Simulation summary

According to PET-OMat-S (machine-learned potential), a nickel-on-cobalt substitution in C15 Co2Ta (Fd-3m, No. 227) (sublattice concentration 1/16) has a ΔE_sub of -0.03 eV.
At the DFT-PBE level, the (11-20) surface of Cd5S2SeTe2 (R3m) (4.3 Å film) (remark: doubtful: it includes the strain energy of another functional's geometry) shows a surface energy γ of 0.17 J/m².
At the revPBE level, a neutral H interstitial in cubic SrTiO3 (Pm-3m) (40-atom cell) shows a net spin magnetization integrated over the cell of 1 μB and a largest local magnetic moment (spin contribution) of 0.413 μB.
According to DFT-PBE, AlGa5Sb5P (Cm, No. 8) has a V/N of 28.4 A^3/atom.
According to DFT (r2SCAN), an iron-on-nickel substitution in NiCoB (Ima2, No. 46) (sublattice concentration 1/8) has a ΔE_sub of -0.22 eV.
At the DFT (r2SCAN) level, Sc2GaIn3N6 (Cm, No. 8) shows a mean separation ⟨d⟩ between scandium and its 4 closest neighbors of 2.106 angstrom.
According to DFT (LDA), a sheet of GaS (R-3m) (4 layers) has an electron affinity of 4.09 eV.
At the DFT (r2SCAN) level, the (100) surface of CoNi2Si6 (Immm) (3.8 Å film) (remark: doubtful: it includes the strain energy of another functional's geometry) shows a surface energy γ of 1.58 J/m².
At the DFT (LDA) level, an arsenic-on-selenium substitution in antifluorite dilithium selenide (Fm-3m, No. 225) (sublattice concentration 1/16) shows a ΔE_sub of 3.14 eV.
At the DFT-PBE level, a tin-on-gallium substitution (site 2 of 3) in Nb3Ga3N8 (Pm, No. 6) (sublattice concentration 1/6) shows a computed largest Eg near the Fermi energy of 1.548 eV and a computed occupied-unoccupied gap of 0.000 eV.
At the r2SCAN+D3(BJ) level, an ultrathin sheet of TiHfS4 (P2/m, No. 10) (number of layers: 1) shows a computed smallest direct gap of 0.731 eV.
According to DFT (r2SCAN), an ultrathin sheet of Cr2SOBr2 (remark: doubtful) has an electron affinity of 5.30 eV.
At the DFT (LDA) level, AuPt7 (Fm-3m, No. 225) shows a N(E) within ~0.4 eV of EF of 1.297 states/eV per atom.
At the MACE-MPA-0 (machine-learned potential) level, HgZn2MgSe4 (Pmm2, No. 25) shows a V/N of 26.2 A^3/atom.
According to DFT-PBE, a neutral N vacancy (site 1 of 3) in HfZr3CN3 (R3m) (32-atom cell) has a N(E) within ~0.4 eV of EF of 0.269 states/eV per atom.
According to AM05, an indium-on-tin substitution (site 2 of 2) in Ge2Sn (P3m1, No. 156) (sublattice concentration 1/8) (remark: doubtful: it includes the strain energy of another functional's geometry) has a ΔE_sub of 0.30 eV.